DFT results

Calculations on the reaction AsH3 → AsH2* + H* on amorphous HfO2 with 6.7 OH per nm² (1.19 nm² cell, gas at 10 Pa) with transition-state theory on HSE06-D3(BJ)//r2SCAN+rVV10 (remark: r2SCAN+rVV10 missed its lab check on sticking probabilities; one patch of a glass that a learned potential made; the product can fall back, so it assumes a further step that takes 1 s; with estimated vibrations) yield a log10 of the net rate per site in s⁻¹, ignoring competing reactions (150 °C) of -27.3, a log10 of the net rate per site in s⁻¹, ignoring competing reactions (250 °C) of -24.4, a log10 of the net rate per site in s⁻¹, ignoring competing reactions (350 °C) of -22.3 and a log10 of the net rate per site in s⁻¹, ignoring competing reactions (450 °C) of -20.9.